First-principles data

compound	system	functional	remark	core-electron binding energy shift ΔCEBE of O 1s from the O mean in the defect-free film [eV]
low-density a-InGaZnO4 model with ρ = 4.75 g·cm⁻³	O atom (of a hydroxyl; neighbours Zn at 1.96 Å (which has 4 O), Zn at 2.02 Å (4 O), In at 2.52 Å (5 O); H at 0.963 Å; 0.96 Å from the defect) at interstitial H (charge +1; as a hydroxyl; nearest metals Zn at 2.6 Å, Zn at 2.6 Å and In at 3.1 Å)	HSE06 ΔSCF on r2SCAN geometries	a learned potential made the glass; without the cell's charged background, about 0.2 eV higher per unit of positive charge	2.18